First-principles data

## gas-phase dissociative electron attachment e⁻ + InMe(vinyl) → In(vinyl)⁻ + CH3
PBE0-D3(BJ)//ωB97X-D3(BJ) results
remark: not checked against measurements
reaction threshold energy from thermochemistry at 0 K: 0.77 eV

## two-atom system of uncharged N and Rb in free space, lowest-lying state found, measured from the free-atom dissociation limit
scalar-relativistic Hartree-Fock results
remark: not checked against measurements
interaction energy at a separation of 1.6 Å: 6.126 eV
interaction energy at a separation of 1.8 Å: 3.684 eV
interaction energy at a separation of 2 Å: 1.848 eV
interaction energy at a separation of 2.2 Å: 0.966 eV

## amorphous In-Ga-Zn-O (In:Ga:Zn = 2:1:3), O atom (bonded to 2 In and 2 Zn; 2.32 Å from the defect) at interstitial H (charge -1; as a hydroxyl; nearest metals Zn at 2.4 Å, Zn at 2.6 Å, In at 2.7 Å, In at 2.7 Å and Zn at 2.8 Å)
r2SCAN results
remark: such values missed their lab check; a learned potential made the glass; it may ionize in a larger cell; metals trap two of the electrons, and in HSE06 such forms are almost never as stable as charge +1; includes a lasting rearrangement of the glass
oxygen-17 quadrupolar coupling C_Q: 2.66 MHz
EFG asymmetry parameter η: 0.70

## OH-terminated amorphous Al2O3 (7.2 OH nm⁻²), reaction acetone → C3H5O* + H* (as an enolate), surface cell area 1.11 nm²
ωB97M-V//r2SCAN+rVV10 results
remark: r2SCAN+rVV10 missed its lab check on barriers; a lower path may exist; includes a surface proton's move; one patch of a glass that a learned potential made; other bonds change too; the slab has a lower form
surface reaction barrier starting from the adsorbed state: 1.27 eV